Calculated properties

Crystal; System; Theory; Remark; Lowest principal static dielectric constant; Middle eigenvalue of the static dielectric tensor; Largest eigenvalue of the static dielectric tensor
perovskite SrTiO3 with 2 Sn for Ti in 8 formula units; one quasi-random cell, stress-free, space group Cmc21, pseudocubic axes a ≤ b ≤ c, single domain at 0 K and fixed strain; r2SCAN+rVV10 with PBEsol's Born charges and ε∞; "this method missed its lab check; a very soft mode makes the permittivity uncertain along one axis; functionals disagree over twofold along one direction; the cell is polar, so this may be a frozen ferroelectric's response; its symmetry isn't settled; omits the quantum motion that keeps real SrTiO3 non-polar"; 65.5; 496; 4270
rutile TiO2 with 2 Y for Ti and 1 O vacancy in 8 formula units; lowest arrangement found, (110) film clamped to the lattice of MoO2, space group C2, the ideal rutile cell's axes a ≤ b, single domain at 0 K and fixed strain; PBEsol; "the same calculation in r2SCAN+rVV10 missed its lab check; the rutile cell is partly reconstructed; functionals give different space groups; for one orientation of the dopants; undoped rutile TiO2 comes out much too soft"; 10.3; 25.8; 75.8